Calculated properties

formula  case  theory  remark  non-dissociative adsorption energy (negative if bound) [eV]
TiN(111), with a full layer of O in the places of the next N, and H on one O in three, carrying the product of O-H* + Ru(acac)2(CO)2 → O-Ru(acac)(CO)2* + Hacac  H2 adsorbed, lateral cell area: 1.62 nm²  optB88-vdW//r2SCAN+rVV10  not checked against measurements; the precursor's own reaction is doubtful  -0.06
amorphous HfO2 with 6.7 OH/nm²  tetrakis(dimethylamido)hafnium adsorbed on a full inhibitor layer of phenylphosphonic acid (bound by PhPO3H2 + OH* → PC6H5O3* + H* + H2O; 3.3 per nm²), less one molecule per cell,, lateral cell area: 1.19 nm²  optB88-vdW//r2SCAN+rVV10  not checked against measurements; one patch of a glass that a learned potential made  -1.31